Simulation summary

the gas-phase dissociative ionization e⁻ + BMe3(OH2) → BMe3⁺ + H2O + 2 e⁻ was studied in r2SCAN-D4//ωB97X-D3(BJ) (remark: not checked against measurements), where its minimum energy thermochemically required for the reaction at 0 K equals 9.53 eV.
the gas-phase dissociative electron attachment e⁻ + TaCl4(NMe2) → TaCl3(NMe2) + Cl⁻ was studied in PBE0-D3(BJ)//ωB97X-D3(BJ) (remark: not checked against measurements), where its minimum energy thermochemically required for the reaction at 0 K equals 0.25 eV.
electron-impact cracking of Co(C$_{2}$H$_{4}$)$_{2}$ gas to Co(C$_{2}$H$_{4}$)⁺ + C$_{2}$H$_{4}$ + 2e⁻ was studied in B2GP-PLYP-D3(BJ)//ωB97X-D3(BJ) (remark: not checked against measurements; the double hybrid and the other functionals disagree), where its minimum energy thermochemically required for the reaction at 0 K equals 6.95 eV.
Within B2GP-PLYP-D3(BJ)//ωB97X-D3(BJ), the electron-impact fragmentation of FCO gas into the cation CO⁺ and the atomic anion F⁻ (remark: not checked against measurements) is found to have a minimum energy thermochemically required for the reaction at 0 K of 12.18 eV.
the gas-phase dissociative ionization e⁻ + Nb(NtBu)(OH)3 → Nb(OH)3 + NtBu⁺ (rearranged) + 2 e⁻ was studied in ωB97M-V//ωB97X-D3(BJ) (remark: not checked against measurements; a ground state's spin is unsure), where its minimum energy thermochemically required for the reaction at 0 K equals 11.48 eV.
Within r2SCAN-D4//ωB97X-D3(BJ), the gas-phase dissociative ionization e⁻ + Mo(EtCp)(CO)(NO) → Mo(CO)(NO)⁺ + EtCp + 2 e⁻ (remark: not checked against measurements; the double hybrid and the other functionals disagree) is found to have a minimum energy thermochemically required for the reaction at 0 K of 11.62 eV.
Within B2GP-PLYP-D3(BJ)//ωB97X-D3(BJ), the gas-phase dissociative ionization e⁻ + WF5Cl → WF4Cl⁺ + F + 2 e⁻ (remark: not checked against measurements) is found to have a minimum energy thermochemically required for the reaction at 0 K of 13.47 eV.
Within PBE0-D3(BJ)//ωB97X-D3(BJ), the gas-phase dissociative electron attachment e⁻ + FeCpH(CO) → FeCp(CO)⁻ + H (remark: not checked against measurements) is found to have a minimum energy thermochemically required for the reaction at 0 K of 1.53 eV.
the gas-phase dissociative ionization e⁻ + SiEt2Cl2 → SiEt2Cl⁺ + Cl + 2 e⁻ was studied in PBE0-D3(BJ)//ωB97X-D3(BJ) (remark: not checked against measurements), where its minimum energy thermochemically required for the reaction at 0 K equals 11.41 eV.
Within CCSD(T)//ωB97X-D3(BJ), the gas-phase dissociative ionization e⁻ + AlBr3(SMe2) → AlBr2(SMe2) + Br⁺ + 2 e⁻ (remark: not checked against measurements) is found to have a minimum energy thermochemically required for the reaction at 0 K of 16.16 eV.
Within r2SCAN-D4//ωB97X-D3(BJ), the SiH(NH$_{2}$)⁻ + NH$_{2}$ channel of dissociative attachment to SiH(NH$_{2}$)$_{2}$ in the gas phase (remark: not checked against measurements) is found to have a minimum energy thermochemically required for the reaction at 0 K of 2.75 eV.
Within CCSD(T)//ωB97X-D3(BJ), the electron-attachment-induced fragmentation of vapor-phase SbH$_{2}$F into SbHF⁻ and neutral H (remark: not checked against measurements) is found to have a minimum energy thermochemically required for the reaction at 0 K of 1.35 eV.
the gas-phase ion-pair formation e⁻ + CuCl(NH3) → Cu(NH3)⁺ + Cl⁻ + e⁻ was studied in ωB97M-V//ωB97X-D3(BJ) (remark: not checked against measurements), where its minimum energy thermochemically required for the reaction at 0 K equals 7.10 eV.
dissociative ionization of gaseous Cu(CO)₃ to Cu(CO)₂⁺ + CO + 2e⁻ by electron impact was studied in ωB97M-V//ωB97X-D3(BJ) (remark: not checked against measurements), where its minimum energy thermochemically required for the reaction at 0 K equals 6.64 eV.
dissociative ionization of gaseous BO(OH) into B(OH) + O⁺ + 2 e⁻ by electron impact was studied in B2GP-PLYP-D3(BJ)//ωB97X-D3(BJ) (remark: not checked against measurements), where its minimum energy thermochemically required for the reaction at 0 K equals 21.37 eV.
the gas-phase dissociative electron attachment e⁻ + MoO2Cl(NEt2) → MoO2Cl⁻ + NEt2 was studied in B2GP-PLYP-D3(BJ)//ωB97X-D3(BJ) (remark: not checked against measurements; a ground state's spin is unsure), where its minimum energy thermochemically required for the reaction at 0 K equals 1.66 eV.
the gas-phase ion-pair formation e⁻ + MoCl2(PMe3)2 → MoCl(PMe3)2⁺ + Cl⁻ + e⁻ was studied in r2SCAN-D4//ωB97X-D3(BJ) (remark: not checked against measurements; a ground state's spin is unsure), where its minimum energy thermochemically required for the reaction at 0 K equals 6.12 eV.
Within CCSD(T)//ωB97X-D3(BJ), the gas-phase electron-impact dissociative ionization e + BOI → BO⁺ + I + 2e (remark: not checked against measurements) is found to have a minimum energy thermochemically required for the reaction at 0 K of 16.54 eV.
Within r2SCAN-D4//ωB97X-D3(BJ), the gas-phase electron-impact dissociative ionization e + TiI$_{2}$ → TiI⁺ + I + 2e (remark: not checked against measurements; includes a large, rough spin-orbit shift) is found to have a minimum energy thermochemically required for the reaction at 0 K of 10.46 eV.
Within B2GP-PLYP-D3(BJ)//ωB97X-D3(BJ), the gas-phase dissociative electron attachment e⁻ + HfF4(OMe2) → HfF3(OMe2)⁻ + F (remark: not checked against measurements) is found to have a minimum energy thermochemically required for the reaction at 0 K of 6.43 eV.
Within r2SCAN-D4//ωB97X-D3(BJ), the gas-phase dissociative ionization e⁻ + Si(CF3)2 → Si(CF3)⁺ (rearranged) + CF3 + 2 e⁻ (remark: not checked against measurements) is found to have a minimum energy thermochemically required for the reaction at 0 K of 9.49 eV.
Within PBE0-D3(BJ)//ωB97X-D3(BJ), the electron-induced fragmentation of a free SiCl$_{3}$(OAc) molecule into SiCl$_{3}$ + OAc⁺ + 2e⁻ with the ion in a rearranged structure (remark: not checked against measurements) is found to have a minimum energy thermochemically required for the reaction at 0 K of 12.53 eV.
the electron-induced dipolar dissociation of gaseous RuCl₂Br into Br⁻ and RuCl₂⁺ was studied in r2SCAN-D4//ωB97X-D3(BJ) (remark: not checked against measurements), where its minimum energy thermochemically required for the reaction at 0 K equals 8.44 eV.
Within ωB97M-V//ωB97X-D3(BJ), ion-pair production in the gas phase (e + Ta(SH)$_{4}$ → Ta(SH)$_{3}$⁺ + SH⁻ + e) (remark: not checked against measurements) is found to have a minimum energy thermochemically required for the reaction at 0 K of 8.53 eV.
the gas-phase dissociative ionization e⁻ + AsH2(OSiMe3) → AsH(OSiMe3)⁺ + H + 2 e⁻ was studied in CCSD(T)//ωB97X-D3(BJ) (remark: not checked against measurements), where its minimum energy thermochemically required for the reaction at 0 K equals 10.56 eV.
the gas-phase dissociative ionization e⁻ + CHF2CN → CHF2 + CN⁺ + 2 e⁻ (parent molecule: difluoroacetonitrile) was studied in PBE0-D3(BJ)//ωB97X-D3(BJ), where its minimum energy thermochemically required for the reaction at 0 K equals 18.76 eV.
the gas-phase dissociative electron attachment e⁻ + TiF4(PH3) → TiF4⁻ + PH3 was studied in PBE0-D3(BJ)//ωB97X-D3(BJ) (remark: not checked against measurements), where its minimum energy thermochemically required for the reaction at 0 K equals -1.35 eV.
Ir–H bond cleavage on electron attachment to gas-phase IrH giving H⁻ and neutral Ir was studied in B2GP-PLYP-D3(BJ)//ωB97X-D3(BJ) (remark: not checked against measurements; includes a large, rough spin-orbit shift), where its minimum energy thermochemically required for the reaction at 0 K equals 2.44 eV.
Within ωB97M-V//ωB97X-D3(BJ), the gas-phase dissociative ionization e⁻ + InMe2(SiMe3) → InMe2⁺ + SiMe3 + 2 e⁻ (remark: not checked against measurements) is found to have a minimum energy thermochemically required for the reaction at 0 K of 8.53 eV.
Within ωB97M-V//ωB97X-D3(BJ), electron-impact cracking of VO(NH$_{2}$)$_{3}$ gas to VO(NH$_{2}$)$_{2}$⁺ + NH$_{2}$ + 2e⁻ (remark: not checked against measurements) is found to have a minimum energy thermochemically required for the reaction at 0 K of 10.93 eV.
Within PBE0-D3(BJ)//ωB97X-D3(BJ), the gas-phase dissociative ionization e⁻ + Ir(MeCp)(cod) → Ir(cod)⁺ + MeCp + 2 e⁻ (cod: 1,5-cyclooctadiene) (remark: not checked against measurements) is found to have a minimum energy thermochemically required for the reaction at 0 K of 10.70 eV.
electron-impact cracking of ZnCl$_{2}$(C$_{2}$H$_{4}$) gas to ZnCl$_{2}$⁺ + C$_{2}$H$_{4}$ + 2e⁻ was studied in ωB97M-V//ωB97X-D3(BJ) (remark: not checked against measurements), where its minimum energy thermochemically required for the reaction at 0 K equals 12.06 eV.